Calculated properties

compound & space group & case & functional & remark & result \\
\hline
CoSi & P2₁3, No. 198 & iodine trapped by the silicon vacancy, I next to 7 Co and 6 Si & r²SCAN+rVV10 on rescaled r²SCAN geometries & not checked against measurements; the small cell strains the interstitial, raising its energy & binding energy Eb between the vacancy and the I interstitial (zero-point vibrations omitted, positive if binding is favourable) 8.84 eV; zero-point-corrected vacancy binding energy E_bind of interstitial I (ZPE from r2SCAN, positive when binding is favorable) 8.84 eV \\
Ni & Fm-3m, No. 225 & one iodine atom captured by a single vacancy, ferromagnetic, I next to 12 Ni & RPBE & not checked against measurements; the lowest interstitial has a host atom off its site, which may take a high barrier to reach; in the undisturbed crystal it would dissolve less, bind to vacancies more strongly and perhaps move faster; the small cell strains the interstitial, raising its energy & binding energy Eb between the vacancy and the I interstitial (zero-point vibrations omitted, positive if binding is favourable) 5.42 eV; Eb of interstitial I to the vacancy (with ZPE, Eb > 0 for attraction) 5.42 eV \\